DFT results

Q: What does PBE0-D3(BJ) on r2SCAN+rVV10 geometries give for the reaction Ti-O + H2 → Ti-H + H-O of one molecule with one Ti-O bond in TiO2 with an amorphous structure (one bond chosen for a low-lying TS, d(Ti–O) = 1.87 Å, ∠Ti–O–Ti = 101° and 124° from this bond, 5 O on the attacked Ti, 3 Ti on the leaving O) (remark: not checked against measurements; a learned potential made the glass; other bonds change too; the search is unsure in glasses with a metal)?
A: The E(pre-reaction complex) − E(empty glass) − E(free molecule) is 0.62 eV.

Q: What does CCSD(T)//PBE0-D3(BJ) give for the gas-phase reaction ZrCl3(NHiPr) → ZrHCl3 + HN=CMe2 (remark: not checked against measurements)?
A: The ΔH(298 K) of reaction is 217.2 kJ/mol.

Q: What does LDA give for Ba-substituted polar orthorhombic ZrO2 with Ba on 3.12% of cation sites and 1.56% of the O sites vacant to compensate it (Zr31BaO63 SQS (one configuration), (111) film, in-plane strain -1% biaxial, single domain, long axis labelled 1, polarization axis labelled 3 with its sense taken from the fluorite parent) (remark: not checked against measurements)?
A: The effective piezoelectric coefficient d33,f of a clamped film along the film normal is -3.25 pm/V.

Q: What does HSE06-D3(BJ) on r2SCAN+rVV10 geometries give for monolayer MoS2 on a polar monolayer of CuInP2Se6 (2×2 on 1×1 cells, the polar layer strained to fit, as the polar layer's dipole switches from away from MoS2 to toward it) (remark: not checked against measurements)?
A: The change in the electrostatic potential jump across the slab (upper minus lower vacuum) is 0.747 V.

Q: What does transition-state theory on rev-vdW-DF2//r2SCAN+rVV10 give for the reaction N-MoF5* + NH3 → N-MoF4(NH2)* + HF (co-reactant's ligand exchange; following N-H* + MoF6 → N-MoF5* + HF; the grafted Mo is bonded to one N of the surface; one surface proton has also moved) on β-Si3N4(0001) with mixed NH2 (6.0 per nm²) and NH (6.0 per nm²) termination (periodic surface cell, 1.50 nm²) (remark: r2SCAN+rVV10 missed its lab check on barriers; the products lie above the transition state; the saddle may be that of another motion)?
A: The log10 of the reaction rate per free site in s⁻¹ from the gas at 1 Torr and 100 °C is -3.4, the log10 of the reaction rate per free site in s⁻¹ from the gas at 1 Torr and 200 °C is -2.5, the log10 of the reaction rate per free site in s⁻¹ from the gas at 1 Torr and 300 °C is -2.0, the log10 of the reaction rate per free site in s⁻¹ from the gas at 1 Torr and 400 °C is -1.6, the log10 of the rate constant in s⁻¹ from the adsorbed state at 100 °C is 1.9 and the log10 of the rate constant in s⁻¹ from the adsorbed state at 200 °C is 3.7.

Task: estimate the r2SCAN+rVV10 result for HfI4 precursor or reactant on an unpassivated α-Al2O3(0001) surface (not dissociated, surface concentration 0.73E14 cm-2) (remark: at best metastable, as a reacted form is lower in r2SCAN+rVV10).
Answer: surface distortion energy 3.15 eV, ΔE_def of the adsorbate 4.29 eV, interaction energy of the deformed adsorbate and surface -11.48 eV, change in nonlocal dispersion energy on adsorption -0.84 eV, ZPE change on adsorption 0.03 eV and highest harmonic ν̃ of the adsorbate 145 cm⁻¹

Task: estimate the optB88-vdW//rev-vdW-DF2 result for the dissociation step H2(a) → 2 H(a) over Ir(111) with an acac surface density of 3.1 nm⁻² (1.61 nm² cell, acac: acetylacetonate) (remark: the same calculation in rev-vdW-DF2 missed its lab check on clean surfaces' barriers; the layer has a lower arrangement that the search missed; the search may have missed a lower arrangement of the layer; no saddle, as the path falls straight to the products).
Answer: peak energy of the proposed reaction pathway with respect to the gaseous reactant -0.04 eV

Q: What does r2SCAN-D4//ωB97X-D3(BJ) give for the gas-phase DEA reaction N2H4 + e⁻ → N2H3 + H⁻ (parent molecule: hydrazine) (remark: not checked against measurements)?
A: The thermochemical threshold Eth(0 K) is 2.53 eV.

Task: estimate the r²SCAN result for Hf diffusing interstitially in alpha-quartz silicon dioxide (space group No. 154) (path: the lowest for long-range travel along one line, charge +4) (remark: depends on the cell's size; not checked against measurements).
Answer: migration energy ΔEm 1.07 eV

Task: estimate the r²SCAN result for the S_W substitutional defect at the (103) symmetric [010]-tilt grain boundary in C11b WSi2 (Γ = 1/1.00 atoms/nm²) (remark: not checked against measurements).
Answer: Rice-Wang change in work of separation per solute atom, solute at its most stable site on either fracture surface (negative if embrittling) -5.51 eV, ΔW_sep (solute at its lowest-energy fracture-surface site) -0.89 J m⁻² and surface binding energy of the solute with respect to a substitutional site in bulk WSi2, most stable site on either fracture surface, negative for binding -6.79 eV

Q: What does PBE0-D3(BJ) on r2SCAN+rVV10 geometries give for the reaction Si-C + H2O → Si-OH + H-C of one molecule with one Si-C bond in amorphous SiBCN with 8 at.% H (Si28B24N54C8H10 model) (one representative site, d(Si–C) = 1.81 Å, attacked Si bound to 2 N + 2 C, leaving C to 2 B + 2 Si, ∠Si–C–X = 81°, 104°, 132°) (remark: the glass is a bond-switching model; this glass's gap and easiest reactions may be those of defects)?
A: The calculated band gap at Γ of the host cell before the molecule is added is 4.30 eV and the calculated zone-centre energy gap of the cell before the neighbouring molecule reacts is 4.28 eV.

Task: estimate the vdW-DF2 result for Si(nPr)(OMe)3 adsorbed on Mo(110), with half a layer of O in threefold hollows (2×1) (not dissociated, surface concentration 0.55E14 cm-2) (remark: not checked against measurements).
Answer: electronic adsorption energy ΔE_ads, exothermic negative -1.21 eV

Q: What does r2SCAN+rVV10 give for wz-Zn0.67Mg0.33O with Hf and compensating vacancies on 2.08% and 2.08% of the cation lattice sites, respectively (stress-free, Zn30Mg16HfO48 SQS supercell, one configuration)?
A: The Bader charge of Zn (average) is 1.28 e, the Bader charge of Mg (average) is 1.74 e, the Bader charge of Hf (average) is 2.61 e and the Bader charge of O (average) is -1.43 e.

Task: estimate the LAK on r2SCAN geometries result for a Zn atom (bonded to 4 O at 1.91 to 2.13 Å) in amorphous In-Ga-Zn oxide (In:Ga:Zn = 4:1:1) (defect-free, quenched sample 4) (remark: such values missed their lab check; a learned potential made the glass).
Answer: ⁶⁷Zn C_Q -27.3 MHz

Q: What does LDA give for wurtzite GaN with In on 33.3% of the cation sites (stress-free, one quasi-random Ga32In16N48 cell, single domain) (remark: not checked against measurements)?
A: The second-order elastic constant C11 is 306 GPa, the second-order elastic constant C12 is 129 GPa, the second-order elastic constant C13 is 102 GPa, the second-order elastic constant C33 is 335 GPa and the second-order elastic constant C44 is 76 GPa.

Task: estimate the r2SCAN+rVV10 result for polar orthorhombic (Pca21) HfO2 with Te on 12.5% of the cation sites (stress-free, one quasi-random Hf28Te4O64 cell, uniform polarization reversal with oxygen crossing the cation planes, through Pbcm).
Answer: mean anion displacement between the two polarization states, relative to the cations 0.736 Å and effective charge per anion over the polarisation reversal path -2.18 e

Task: estimate the r²SCAN result for a Ga atom (bonded to 4 O; 2.42 Å from the defect) at interstitial H (charge -1; as H on metal; nearest metals Ga at 1.6 Å, Ga at 2.4 Å, In at 2.4 Å, Zn at 2.5 Å and Zn at 3.2 Å) in amorphous 1:1:2 indium-gallium-zinc oxide (remark: not checked against measurements; a learned potential made the glass; usually not the lowest form at this charge; without the cell's charged background, about 0.2 eV higher per unit of positive charge; with the core hole its sign may differ).
Answer: Ga 1s XPS binding energy shift (initial-state approximation) referenced to the mean of all Ga sites in the defect-free film 0.19 eV and change in the atom's initial-state Ga 1s binding energy on introducing the defect -0.10 eV

Q: What does RPBE + harmonic transition-state theory on rescaled r2SCAN geometries and vibrations give for F diffusing interstitially in cubic trinickel silicide (Ni3Si) (space group No. 221) (HF/H2 atmosphere at 1 bar per gas, treated as a dilute solid solution with no compound precipitation) (remark: not checked against measurements)?
A: The log₁₀ of the permeability Φ (atoms m⁻¹ s⁻¹) at 100 °C is -53.7, the log₁₀ of the permeability Φ (atoms m⁻¹ s⁻¹) at 400 °C is -21.6 and the log₁₀ of the permeability Φ (atoms m⁻¹ s⁻¹) at 800 °C is -6.6.

Q: What does CCSD(T)//ωB97X-D3(BJ) give for the gas-phase dissociation SiMe2(SiH3) → SiMe(SiH3) + CH3 (remark: not checked against measurements)?
A: The bond dissociation energy at 0 K is 2.81 eV.

Task: estimate the RPBE//rev-vdW-DF2 result for the reaction Co(EtCp)2(g) + SiHCl3(g) → CoSi(s) + 2 cyclo[C(CHCH3)CHCHCHCH](g) + 3 HCl(g) (remark: this method missed its lab check, putting depositions too far uphill).
Answer: reaction energy (electronic) 2.54 eV, Gibbs free energy change at 200 °C for gaseous reactants and products each at 1 bar 0.13 eV, Gibbs free energy change at 300 °C for gaseous reactants and products each at 1 bar -0.31 eV and Gibbs free energy change at 400 °C for gaseous reactants and products each at 1 bar -0.75 eV

Task: estimate the r2SCAN+rVV10 result for a free-standing (110) film of 7 cation layers cut from zinc blende (F-43m) ZnO (indices defined for lattice constants 4.5, 4.5, 4.5 Å, nothing adsorbed) (remark: not checked against measurements).
Answer: absolute in-plane polar displacement of the cations with respect to the anions at mid-film 0.027 Å and absolute value of the out-of-plane polar displacement u_OOP (cations relative to anions, slab centre) 0.000 Å

Task: estimate the ωB97X-D3(BJ) result for gaseous RuCpH(CO)⁻ (doublet, anion of: carbonyl(cyclopentadienyl)hydridoruthenium).
Answer: Hirshfeld charge on Ru 0.09 e, Cp ligand charge (Hirshfeld) -0.51 e, charge from Hirshfeld population analysis on the lone H bound to the central Ru -0.18 e, CO ligand charge (Hirshfeld) -0.39 e, integrated spin density on the Ru atom (Hirshfeld partitioning) 0.79 and sum of Hirshfeld atomic spin populations over the Cp ligand 0.11

Q: What does r2SCAN-D4//ωB97X-D3(BJ) give for the gas-phase dissociative ionization e⁻ + AlMe2(SH) → AlMe(SH) + CH3⁺ + 2 e⁻ (remark: not checked against measurements)?
A: The thermochemical threshold Eth(0 K) is 13.38 eV.

Task: estimate the HSE result for Ti_S defect in a free-standing 2H-MoS2 monolayer (remark: such sites, shapes and spins missed their lab check).
Answer: total spin moment, charge state +1 1 Bohr magnetons, nearest-neighbor Ti–S distance in charge state +1 2.51 Å, Bader charge of the Ti atom in charge state +1 1.26 e, total spin moment, charge state 0 0.0 Bohr magnetons, nearest-neighbor Ti–Mo distance in charge state 0 2.54 Å and Bader charge of the Ti atom in charge state 0 1.22 e

Q: What does optB88-vdW//rev-vdW-DF2 give for the reaction CH3CH2CH2C* → CH3CH2CHC* + H* on Ru/Si-terminated CsCl-type RuSi(110) (remark: the same calculation in rev-vdW-DF2 missed its lab check)?
A: The ETS − EIS, with the adsorbed reactant as initial state is 0.40 eV.

Q: What does rev-vdW-DF2 give for Ru(CH2CHCH2)2(ads) → Ru(CH2CHCH2)(CH2CHCH)(ads) + H(ads) on the Ru(0001) surface (remark: this method puts whole depositions too far uphill)?
A: The energy change of the surface reaction, each species adsorbed on its own is -0.57 eV.

Q: What does r2SCAN+rVV10 give for the reaction GeH4(g) + Cl* → H* + GeH3Cl(g) (exchange with a surface group; the two bonds swap partners) at a surface Si atom on chlorine-covered silicon (001)-2×1 surface with a single subsurface germanium atom immediately under the reacting site (periodic surface cell, 2.36 nm²) (remark: not checked against measurements)?
A: The adsorption energy before reaction (negative if bound) is -0.11 eV, the reaction energy from separated reactants to separated products is 0.26 eV, the energy of the adsorbed products relative to the separated reactants, before desorption is 0.27 eV and the energy of desorption of the gaseous product is -0.01 eV.

Q: What does r²SCAN give for the (111) surface of cubic tantalum monocarbide (TaC) (space group No. 225) (15.5 Å slab with stepped termination, surface cell a = 6.31 Å, b = 6.31 Å, γ = 60°, one of its two surfaces, outermost Ta site)?
A: The net Bader charge is 1.58 e and the shortest Ta-C interatomic distance is 1.977 Å.

Task: estimate the optB86b-vdW result for an antiparallel bilayer of PtSe2 on GaSe midway between AbbA BaC and AbbA CbA stacking (stacking sequence read from the bottom up, capital letters denote anions, lattice-matched by strain) (remark: not checked against measurements; sensitive to the choice of valence shells).
Answer: ΔE vs. AbbA BaC stacking 13.82 meV per unit cell and interlayer spacing d (between the facing atomic planes) 3.202 Å

Task: estimate the r²SCAN result for orthorhombic Ag2BiO3 (space group No. 52) (structure optimized with r2SCAN, axes chosen so that c > b > a) (remark: its Fermi surface is small, so slight doping could change this greatly).
Answer: specific Sharvin conductance, (001) plane 0.0244 ×10¹⁵ S/m², specific Sharvin conductance, (100) plane 0.0295 ×10¹⁵ S/m², specific Sharvin conductance, (010) plane 0.0631 ×10¹⁵ S/m², specific Sharvin conductance, (110) plane 0.0461 ×10¹⁵ S/m², specific Sharvin conductance, (101) plane 0.0307 ×10¹⁵ S/m² and specific Sharvin conductance, (011) plane 0.0551 ×10¹⁵ S/m²

Task: estimate the HSE06 on r2SCAN+rVV10 geometries result for tetragonal (P42/nmc) HfO2 doped with Si on 6.25% of the cation sites, plus uncompensated vacancies on 1.56% of the O sites (stress-free, Hf30Si2O63 SQS supercell, one configuration) (remark: the same calculation in r2SCAN+rVV10 missed its lab check; the tetragonal cell is distorted, and is tetragonal only on average).
Answer: ΔE vs. Pca2_1 -9.8 meV per formula unit

Task: estimate the LDA result for anatase-phase TiO2 in which 1 Sr and 2 Ta replace Ti atoms in a cell of 16 formula units (most stable of the configurations tested, unstressed, C2 space group, axes in the ideal anatase setting with a ≤ b) (remark: not checked against measurements; includes local shifts around the defects).
Answer: average Ti polar off-centering along a 0.000 Å, average polar displacement of Ti along b 0.000 Å, average polar displacement of Ti along c 0.000 Å and polarization P from ionic displacements and formal charges 1.8 μC/cm²